Simulation summary

crystal	space group	system	theory	remark	result
Ba5Ru4O15	No. 166	-	r2SCAN meta-GGA	-	mean surface energy of the equilibrium shape 0.55 J/m²; flatness of the equilibrium shape 1.37; elongation of the equilibrium shape 1; formation energy of a 5 nm particle -1.995 eV per atom
Ba4Nb6O13	No. 139	-	r2SCAN meta-GGA	-	mean surface energy of the equilibrium shape 0.83 J/m²; share of the equilibrium shape on its main form of face 56 %; flatness of the equilibrium shape 2.58; elongation of the equilibrium shape 1; sphericity of the equilibrium shape 0.76; formation energy of a 5 nm particle -2.765 eV per atom
Ba2GeSiBN	No. 44	-	r2SCAN+rVV10	-	mean surface energy of the equilibrium shape 0.37 J/m²; share of the equilibrium shape on its main form of face 73 %; flatness of the equilibrium shape 4.72; elongation of the equilibrium shape 1.28; sphericity of the equilibrium shape 0.59; formation energy of a 5 nm particle -0.756 eV per atom
CaCu2O4	P42/mmc	-	r2SCAN meta-GGA	with most of the surface rearranged	mean surface energy of the equilibrium shape 0.69 J/m²; share of the equilibrium shape on its main form of face 38 %; flatness of the equilibrium shape 1; elongation of the equilibrium shape 1.44; sphericity of the equilibrium shape 0.91; formation energy of a 5 nm particle -1.291 eV per atom
Sr2Nb2O7	Cmc21	-	r2SCAN meta-GGA	-	mean surface energy of the equilibrium shape 0.78 J/m²; flatness of the equilibrium shape 1.8
Li2SrC3	No. 139	face: (0 0 1)	r2SCAN meta-GGA	-	mean surface energy of the equilibrium shape 0.98 J/m²; share of the equilibrium shape on its main form of face 54 %; flatness of the equilibrium shape 1; elongation of the equilibrium shape 1.3; sphericity of the equilibrium shape 0.93; formation energy of a 5 nm particle -0.082 eV per atom
RbSr3N8	No. 129	-	r2SCAN+rVV10	-	mean surface energy of the equilibrium shape 0.37 J/m²; share of the equilibrium shape on its main form of face 43 %; flatness of the equilibrium shape 1.57; elongation of the equilibrium shape 1; formation energy of a 5 nm particle -0.515 eV per atom
RaMnO3	No. 194	-	r2SCAN+U	-	mean surface energy of the equilibrium shape 0.80 J/m²; share of the equilibrium shape on its main form of face 68 %; flatness of the equilibrium shape 1; elongation of the equilibrium shape 2.1; sphericity of the equilibrium shape 0.86; formation energy of a 5 nm particle -2.387 eV per atom
Rb4Sc19In10	No. 164	-	r2SCAN+rVV10	-	mean surface energy of the equilibrium shape 0.26 J/m²; share of the equilibrium shape on its main form of face 80 %; flatness of the equilibrium shape 7.4; elongation of the equilibrium shape 1; sphericity of the equilibrium shape 0.50; formation energy of a 5 nm particle -0.258 eV per atom
Cs2Sc6GeTe8	No. 162	-	r2SCAN+rVV10	-	mean surface energy of the equilibrium shape 0.42 J/m²; share of the equilibrium shape on its main form of face 45 %; flatness of the equilibrium shape 1.55; elongation of the equilibrium shape 1; sphericity of the equilibrium shape 0.87; formation energy of a 5 nm particle -1.276 eV per atom
BaCa6Bi2SiO6	No. 63	-	r2SCAN meta-GGA	-	mean surface energy of the equilibrium shape 0.59 J/m²; share of the equilibrium shape on its main form of face 54 %; flatness of the equilibrium shape 2.67; elongation of the equilibrium shape 1.08; sphericity of the equilibrium shape 0.78; formation energy of a 5 nm particle -2.485 eV per atom
Hf6BiN2	C2221	-	r2SCAN meta-GGA	-	mean surface energy of the equilibrium shape 1.38 J/m²; share of the equilibrium shape on its main form of face 51 %; flatness of the equilibrium shape 2.07; elongation of the equilibrium shape 1.06; sphericity of the equilibrium shape 0.83; formation energy of a 5 nm particle -0.754 eV per atom
LiAsTeO6	No. 163	face: (0 0 1)	r2SCAN meta-GGA	-	mean surface energy of the equilibrium shape 0.55 J/m²; share of the equilibrium shape on its main form of face 54 %; flatness of the equilibrium shape 3.69; elongation of the equilibrium shape 1; sphericity of the equilibrium shape 0.72; formation energy of a 5 nm particle -1.311 eV per atom
CsPd4S2	No. 65	-	r2SCAN meta-GGA	-	mean surface energy of the equilibrium shape 0.50 J/m²; share of the equilibrium shape on its main form of face 38 %; flatness of the equilibrium shape 1.55; elongation of the equilibrium shape 1.27; sphericity of the equilibrium shape 0.88; formation energy of a 5 nm particle -0.443 eV per atom
KTi6Nb3Pb3Sn2	No. 12	-	r2SCAN+rVV10	-	mean surface energy of the equilibrium shape 0.49 J/m²; share of the equilibrium shape on its main form of face 75 %; flatness of the equilibrium shape 5.57; elongation of the equilibrium shape 1.04; sphericity of the equilibrium shape 0.57; formation energy of a 5 nm particle -0.119 eV per atom
Ba2ScZrSn2	No. 115	-	r2SCAN+rVV10	-	mean surface energy of the equilibrium shape 0.61 J/m²; share of the equilibrium shape on its main form of face 51 %; flatness of the equilibrium shape 2.34; elongation of the equilibrium shape 1; sphericity of the equilibrium shape 0.81; formation energy of a 5 nm particle -0.432 eV per atom
NaUO3	Pnma	-	r2SCAN meta-GGA	-	mean surface energy of the equilibrium shape 1.05 J/m²; flatness of the equilibrium shape 1.01; elongation of the equilibrium shape 1.04; sphericity of the equilibrium shape 0.93; formation energy of a 5 nm particle -3.020 eV per atom
HfSnSeS2	No. 62	-	r2SCAN+rVV10	-	mean surface energy of the equilibrium shape 0.33 J/m²; share of the equilibrium shape on its main form of face 42 %; flatness of the equilibrium shape 1.22; elongation of the equilibrium shape 2.5; sphericity of the equilibrium shape 0.80; formation energy of a 5 nm particle -1.189 eV per atom
Sc4Te5	I4/m	face: (0 0 1)	r2SCAN meta-GGA	-	mean surface energy of the equilibrium shape 0.36 J/m²; share of the equilibrium shape on its main form of face 61 %; flatness of the equilibrium shape 1.27; elongation of the equilibrium shape 1; sphericity of the equilibrium shape 0.80; formation energy of a 5 nm particle -1.300 eV per atom
K4W3Mo3O20	No. 4	-	r2SCAN+U+rVV10	-	mean surface energy of the equilibrium shape 0.39 J/m²; share of the equilibrium shape on its main form of face 32 %; flatness of the equilibrium shape 1.27; formation energy of a 5 nm particle -2.103 eV per atom
CsZr6Si6Te4Se2I	No. 63	-	r2SCAN+rVV10	-	mean surface energy of the equilibrium shape 0.38 J/m²; share of the equilibrium shape on its main form of face 77 %; flatness of the equilibrium shape 6.93; elongation of the equilibrium shape 1.01; sphericity of the equilibrium shape 0.53; formation energy of a 5 nm particle -0.951 eV per atom
Rb2Mg5B4N8	C2/c	-	r2SCAN meta-GGA	-	mean surface energy of the equilibrium shape 0.38 J/m²; share of the equilibrium shape on its main form of face 63 %; flatness of the equilibrium shape 3.73; formation energy of a 5 nm particle -0.899 eV per atom
InTiTe2	R-3m	-	r2SCAN+rVV10	with most of the surface rearranged	mean surface energy of the equilibrium shape 0.41 J/m²; share of the equilibrium shape on its main form of face 34 %; elongation of the equilibrium shape 1; sphericity of the equilibrium shape 0.96; formation energy of a 5 nm particle -0.485 eV per atom
LiMg2Cu3	No. 194	face: (0 0 1)	r2SCAN meta-GGA	-	mean surface energy of the equilibrium shape 1.17 J/m²; flatness of the equilibrium shape 1.05; elongation of the equilibrium shape 1; sphericity of the equilibrium shape 0.98; formation energy of a 5 nm particle 0.026 eV per atom; share of the equilibrium shape on {0001} 10 %